Simulation summary

At the one-shot HSE06 on r2SCAN+rVV10 orbitals and geometries level, a vacuum-separated Hf₀.₅Zr₀.₅O₂ (001) slab containing 6 cation layers and constructed from the monoclinic structure (space group P21/c) (Hf–Zr plane-alternated film, 2×1 periodicity, bare, 2 Sm_Hf and 1 V_O per cell of area 53 Å², dopants in the surface cation layer on the lower-vacuum-level side of the undoped film) (remark: the same calculation in r2SCAN+rVV10 missed its lab check; includes a rearrangement of a face with the dopants in the middle) shows a segregation energy from the film center, negative if favorable of -0.823 eV per Sm.